* monoclinic Cu1 Se4 V2 (Pm): DFT (r2SCAN) magnetisation μ$_{0M}$ 0.26 T, electron spin polarisation at ε$_F$ 73 %
* K2Cu2VTe4 (C222): r2SCAN+rVV10 magnetisation μ$_{0M}$ 0.046 T, electron spin polarisation at ε$_F$ 100 %
* hexagonal Co1 Ge1 Sc1 (P$\bar{6}$2m): DFT (r2SCAN) magnetisation μ$_{0M}$ 0.094 T, electron spin polarisation at ε$_F$ 1 %
* trigonal O8 P2 Pu1 Rb2 (P$\bar{3}$): DFT (r2SCAN) magnetisation μ$_{0M}$ 0.20 T
* Ce3Ga (Pm-3m): DFT (r2SCAN) magnetisation μ$_{0M}$ 0.45 T, electron spin polarisation at ε$_F$ 57 %
* Na2Cu(SO4)2·2H2O (P21/c): DFT (r2SCAN) magnetisation μ$_{0M}$ 0.061 T
* K2Ce2HfS6 (C2/m): r2SCAN+rVV10 magnetisation μ$_{0M}$ 0.075 T
* monoclinic Cu1 Fe2 Pt2 (C2/m): DFT (r2SCAN) magnetisation μ$_{0M}$ 1.20 T, electron spin polarisation at ε$_F$ -39 %
* orthorhombic Fe1 Sc1 Si2 (Cmce): DFT (r2SCAN) magnetisation μ$_{0M}$ 0.009 T, electron spin polarisation at ε$_F$ -11 %
* La4SnGeN (Cmcm): DFT (r2SCAN) magnetisation μ$_{0M}$ 0.024 T, electron spin polarisation at ε$_F$ 36 %
* rhombohedral Cl1 N12 Rb7 (R$\bar{3}$): DFT (r2SCAN) magnetisation μ$_{0M}$ 0.17 T, electron spin polarisation at ε$_F$ 100 %
* rhombohedral Fe9 La1 Y2 (R$\bar{3}$m): DFT (r2SCAN) magnetisation μ$_{0M}$ 1.17 T, electron spin polarisation at ε$_F$ -66 %
* trigonal Ag2 Br6 Rh1 (P$\bar{3}$1m): r2SCAN+rVV10 magnetisation μ$_{0M}$ 0.043 T, electron spin polarisation at ε$_F$ -43 %
* rhombohedral Ce3 K3 Pu1 Se8 (R$\bar{3}$m): r2SCAN+rVV10 magnetisation μ$_{0M}$ 0.17 T, electron spin polarisation at ε$_F$ 100 %
* cubic F6 Fr2 K1 Zn1 (Fm$\bar{3}$m): DFT (r2SCAN) magnetisation μ$_{0M}$ 0.062 T, electron spin polarisation at ε$_F$ -100 %
* tetragonal Cr1 Fe2 Ru1 (P4/mmm): DFT (r2SCAN) magnetisation μ$_{0M}$ 0.74 T, electron spin polarisation at ε$_F$ -55 %